First-principles data

rev-vdW-DF2 predicts that C-H bond scission in adsorbed CH to give C* + H* on Ni/Si-terminated NiSi(111) has a C-H distance in the transition state (breaking bond) of 1.73 Å, a magnitude of the transition state's imaginary frequency (rigid slab) of 1031 cm-1, a net Bader charge on the adsorbate in the transition state of -1.97 e and a zero-point correction to the forward barrier of -0.15 eV.
DFT-r2SCAN predicts that Nb4CoP (P4/mcc, no. 124) (geometry optimized at the r²SCAN level) has a ballistic conductance per area (across the (001) plane) of 0.397 ×10¹⁵ S/m², a ballistic conductance per area (across the (100) plane) of 0.347 ×10¹⁵ S/m², a ballistic conductance per area (across the (110) plane) of 0.359 ×10¹⁵ S/m², a ballistic conductance per area (across the (101) plane) of 0.390 ×10¹⁵ S/m² and a ballistic conductance per area (across the (111) plane) of 0.386 ×10¹⁵ S/m².
r²SCAN+rVV10 predicts that a free-standing (110) film of 10 cation layers cut from rock salt (Fm-3m) MgO (2×2 cell, with 2 × (O replaced by NH) on each face per 50 Å² cell) (remark: not checked against measurements; sensitive to the arrangement of H) has an effective coordination number in cation layer 1 (counted from the face with the higher vacuum level) of 3.9, an effective coordination number in cation layer 2 (counted from the face with the higher vacuum level) of 5.9, an effective coordination number in cation layer 3 (counted from the face with the higher vacuum level) of 6.0, an effective coordination number in cation layer 4 (counted from the face with the higher vacuum level) of 6.0, an effective coordination number in cation layer 5 (counted from the face with the higher vacuum level) of 6.0 and an effective coordination number in cation layer 6 (counted from the face with the higher vacuum level) of 6.0.
PBEsol ΔSCF on r²SCAN+rVV10 geometries gives an O atom (in C5H13O2Si; bonded to C and Si; one of 2 alike) of the adsorbed product of the step Si-H* + Si(nPr)(OMe)3 → Si-Si(nPr)(OMe)2* + MeOH on H-terminated Si(100)-(2×1) (one H per dimer atom) (adsorbed at an areal density of 0.85/nm²) (remark: its lab check passed, but had no case like this; the product may have lower forms) a core-level O 1s binding energy (from the vacuum level of the adsorbate-free surface, calibrated to one measured line) of 536.75 eV.
ωB97M-V/SMD//B3LYP-D4 with no outer waters predicts that [Ti(NH2O)(OH)3(H2O)](aq) (roughly octahedral, singlet, ligand bound by 1 O on N and 1 amine N; ligand, in any protonation state: hydroxylamine) has an intrinsic atomic orbital charge on Ti of 1.45 e, an intrinsic atomic orbital charge on the NH2O ligand of -0.27 e, a mean intrinsic atomic orbital charge per hydroxide ligand of -0.42 e, an intrinsic atomic orbital charge on the water ligand of 0.08 e and an intrinsic atomic orbital charge on the most positive H of 0.420 e.
DFT-r2SCAN predicts that a Ga atom (bonded to 4 O; 3.61 Å from the defect) at an O vacancy (charge +2; the missing O was bonded to 2 In and 1 Ga; nearest metals Ga at 2.0 Å, In at 2.0 Å, In at 2.9 Å, In at 3.4 Å and Ga at 3.5 Å) in amorphous mixed oxide of indium, gallium and zinc in the atomic proportions 1:2:1 (remark: not checked against measurements; a learned potential made the glass; includes a lasting rearrangement of the glass; without the cell's charged background, about 0.2 eV higher per unit of positive charge; with the core hole its sign may differ) has an initial-state Ga 1s binding-energy shift (relative to its element's mean in the defect-free film) of -0.12 eV and an initial-state Ga 1s binding-energy shift (relative to the same atom without the defect) of -0.02 eV.
ωB97M-V//ωB97X-D3(BJ) gives dissociative electron attachment to gas-phase FeI producing Fe⁻ and I (remark: not checked against measurements; includes a large, rough spin-orbit shift; a ground state's spin is unsure) a thermochemical threshold energy at 0 K of 1.83 eV.
optB88-vdW//rev-vdW-DF2 predicts that cyclo[CCHCH(O)CHCHCH]* + O* → cyclo[CCH(O)CHCCHCH]* + OH* on W(110) (remark: the same calculation in rev-vdW-DF2 missed its lab check) has an activation barrier from the separately adsorbed reactants of 2.09 eV.
PBEsol + non-self-consistent spin-orbit coupling on rescaled r²SCAN geometries gives a free-standing 1.12 nm thick (10-10) film of MoP (P-6m2) (8 atomic layers, unlike faces with the top one P-terminated, with 9.7 F atoms/nm² adsorbed in an ordered layer on the top face, 300 K, current along [1-210]) (remark: not checked against measurements) a ballistic conductance per width (Fermi level shifted by -0.2 eV) of 8.80 G₀/nm, a ballistic conductance per width (Fermi level shifted by -0.1 eV) of 8.24 G₀/nm, a ballistic conductance per width (Fermi level shifted by +0.1 eV) of 8.13 G₀/nm and a ballistic conductance per width (Fermi level shifted by +0.2 eV) of 8.35 G₀/nm.
ωB97M-V//ωB97X-D3(BJ) gives gaseous PtO(OH) (name: hydroxooxoplatinum) (remark: not checked against measurements; spin-contaminated) a vertical ionization energy of 10.32 eV and an anion vertical detachment energy of 3.09 eV.
r²SCAN+rVV10 predicts that the etch step (*N)2(*NH)Si(NH2) + HF(g) + HF(g) → (*N)2SiF(NH2)···*NH2 + HF(g) (HF adding across the Si-N back bond (to *NH), with a second HF as the proton's relay) on β-phase Si3N4(0001) with mixed surface termination, 6.0 NH2 plus 6.0 NH per nm² (cell area 1.50 nm²) (remark: the saddle covers only part of the step) has a Bader charge of the reacting Si atom at the transition state of 3.21 e and a Bader charge of the reacting N atom at the transition state of -1.97 e.
DFT-HSE06 gives molecular O2 trapped interstitially in an amorphous In/Ga/Zn oxide, In:Ga:Zn = 5:1:6 (void-adjacent site where it sits as triplet O2 in charge state 0, neither O bonded to a metal) (remark: a learned potential made the glass; not checked against measurements, and a related check on crystals missed; one site in one model) an effective correlation energy U of 0.97 eV.
rev-vdW-DF2 gives an ordered monolayer of the thiol C2H6S (R-SH → RS* + ½ H2, R = ethyl) on pristine Mo(110) (grafting density 4.77 molecules/nm², 1 per simulation cell) (remark: not checked against measurements) a reaction energy per molecule (from the uncoated surface and the gas, negative if favourable) of -2.55 eV, a reaction energy per area (from the uncoated surface and the gas, negative if favourable) of -12.2 eV/nm² and a work function of the uncoated surface of 4.85 eV.
LAK on r²SCAN geometries predicts that a Ga atom (bonded to 4 O; 3.19 Å from the defect) at interstitial H (charge -1; as H on metal; nearest metals Zn at 1.7 Å, Zn at 1.8 Å, In at 2.4 Å, In at 3.2 Å and Ga at 3.2 Å) in amorphous In-Ga-Zn oxide (In:Ga:Zn = 4:2:3) (remark: such values missed their lab check; a learned potential made the glass; usually not the lowest form at this charge; includes a lasting rearrangement of the glass) has a quadrupole coupling C_Q of ⁷¹Ga of -12.3 MHz.
DFT-HSE06 gives the silicon-vacancy pair (Si_Al–V_Al) in alpha-alumina (charge -1, spin 1/2, about C1 symmetry, nucleus: Al with 6 O at 1.86 to 1.94 Å, 1.89 Å from the atom with the most spin) (remark: the isotropic part lacks core polarization) a principal ²⁷Al hyperfine value (smallest in size) of -17.3 MHz, a principal ²⁷Al hyperfine value (middle in size) of -20.5 MHz and a principal ²⁷Al hyperfine value (largest in size) of -20.8 MHz.
rev-vdW-DF2 gives dimethylaluminium chloride adsorbed on adsorbate-free Au(111) (0.86 intact molecules per nm²) (remark: the real surface's reconstruction is left out) a shortest bond from adsorbate Al to surface Au of 2.81 Å.